Computed values

We ran r2SCAN-D4//ωB97X-D3(BJ) on the gas-phase dissociative electron attachment e⁻ + LaCl2(OtBu) → LaCl2 + OtBu⁻ (remark: not checked against measurements) and found that its thermodynamic energy threshold E_thr at 0 K is 3.15 eV.
We ran HSE06 on r2SCAN geometries on an In atom (neighbours O at 2.09, 2.12, 2.19 and 2.21 Å; H at 1.86 Å; nearest metal In at 3.33 Å; 1.86 Å from the defect) at an O vacancy holding one H (charge -1; as H on metal; the missing O was bonded to 4 In; nearest metals In at 2.0 Å, In at 2.1 Å, In at 2.3 Å, In at 2.4 Å and In at 3.8 Å) in In-Ga-O in the amorphous phase (In:Ga at. ratio 1:1) (remark: such values missed their lab check, which had only other elements; a learned potential made the glass; it may ionize in a larger cell; metals trap two of the electrons, and in HSE06 such forms are almost never as stable as charge +1) and found that its C_Q (e²qQ/h) of ¹¹⁵In is 189 MHz and its asymmetry parameter η of the electric field gradient tensor is 0.36.